Calculated properties

GeSiC2 (P-4m2), -1.5% biaxial strain in the (001) plane
functional: PBE+D3
harmonic average of the effective mass of holes over crystal directions: 0.425 m_0